Computed values

r²SCAN predicts that a ruthenium dopant on a silicon site in wurtz-stannite Cu₂HgSiS₄ (site fraction 1/4) has a lattice parameter a of 7.660 angstrom, a b of 6.446 angstrom, a length of lattice vector c of 6.266 angstrom, a doped-site bond distance d_avg, averaged over the 4 nearest neighbours of 2.230 angstrom and a change in cell volume per atom of 0.641 %.